Ti₄Co₅Si₄ (P4̄3m, #215) / r²SCAN / V/N 13.3 A^3/atom
Ti₃Ru₄As (P4/mmm, #123) / r²SCAN / V/N 14.1 A^3/atom
RbNbF₃ (Pm3̄m, #221) / r²SCAN / V/N 16.9 A^3/atom
SrCrO₂ (P4/mmm, #123) / PBE0 / V/N 13.6 A^3/atom
Ag₂BaTe₂ (Pnma, #62) / r²SCAN / V/N 30.4 A^3/atom
PbMnF₆ (R3̄m, #166) / r2SCAN+U / V/N 12.7 A^3/atom
Fe₂Ga (P6₃/mmc, #194) / GGA-PBE / V/N 12.5 A^3/atom
Cs2TlF5 (C2/m) / r²SCAN / V/N 21.5 A^3/atom